Simulation summary

r²SCAN+rVV10 run on cubic MgNiSc₂Te₄ [Fd3̄m] finished: density = 4.95 g/cm³, energy above competing phases = 140 meV/atom, cohesive energy = 4.16 eV/atom, states at Fermi level = 0.14 per eV per atom
r²SCAN+rVV10 run on monoclinic Rb₃NaMg₆Sn₂O₁₂ [C2/m] finished: density = 4.94 g/cm³, cohesive energy = 4.68 eV/atom
r²SCAN+rVV10 run on cubic silver bismuth sulfide [Fd3̄m] finished: density = 7.20 g/cm³, energy above competing phases = 5 meV/atom, cohesive energy = 3.29 eV/atom; vs measured: AgBiS2 (matildite, P-3m1): density = 6.99 g/cm³ (calculated from X-ray cell)
r²SCAN+U run on Ni37Os2O40 [P-1] finished: density = 7.17 g/cm³, energy above competing phases = 76 meV/atom
r2SCAN run on monoclinic Ta₃Ir₁₂Ge₂ [Cm] finished: density = 19.44 g/cm³, cohesive energy = 7.43 eV/atom, states at Fermi level = 0.43 per eV per atom
r2SCAN run on orthorhombic NbRuB₂ [Pnma] finished: density = 8.32 g/cm³, energy above competing phases = 69 meV/atom, cohesive energy = 6.83 eV/atom, states at Fermi level = 0.39 per eV per atom
r2SCAN run on rhombohedral Sr₃Bi₂Al₂O₃ [R32] finished: density = 5.29 g/cm³, energy above competing phases = 23 meV/atom, cohesive energy = 4.76 eV/atom
r2SCAN run on rhombohedral CaHf₂N₂ [R3̄m] finished: density = 9.25 g/cm³, energy above competing phases = 44 meV/atom, cohesive energy = 6.37 eV/atom, states at Fermi level = 0.28 per eV per atom
r2SCAN run on monoclinic sodium zirconate [C2/c] finished: density = 4.13 g/cm³, energy above competing phases = -162 meV/atom, cohesive energy = 5.54 eV/atom; vs measured: Na2ZrO3 (hexagonal): density = 4 g/cm³
r²SCAN+U run on MoO3 [P63/m] finished: density = 3.89 g/cm³; vs measured: MoO3 (Pnma): density = 4.7 g/cm³ (given as relative density)
r²SCAN+rVV10 run on alpha-ZnC₂O₄·2H₂O finished: density = 2.72 g/cm³, energy above competing phases = 36 meV/atom, cohesive energy = 4.59 eV/atom
r²SCAN+rVV10 run on rhombohedral B₅Se₂S₃ [R3̄m] finished: density = 3.47 g/cm³, energy above competing phases = 37 meV/atom, cohesive energy = 4.97 eV/atom
r²SCAN+rVV10 run on monoclinic Cs₇SbTe₂ [P2/m] finished: density = 4.04 g/cm³, energy above competing phases = 28 meV/atom, cohesive energy = 2.28 eV/atom
r2SCAN run on tetragonal Ti₂GeO₆ [I4/m] finished: density = 4.44 g/cm³, energy above competing phases = 50 meV/atom, cohesive energy = 6.14 eV/atom
r²SCAN0 run on monoclinic Sr₈Ca₇AuO₁₆ [C2/m] finished: density = 4.81 g/cm³
r2SCAN run on tetragonal CeNiRhAs₂ [P4/nmm] finished: density = 8.69 g/cm³, energy above competing phases = -17 meV/atom, cohesive energy = 4.95 eV/atom, states at Fermi level = 0.49 per eV per atom